First-principles data

| Crystal | Symmetry | Method | Energy relative to the R3m structure [meV/atom] |
|---|---|---|---|
| rocksalt SiC | No. 225 | GFN1-xTB (tight binding) | 827.1 |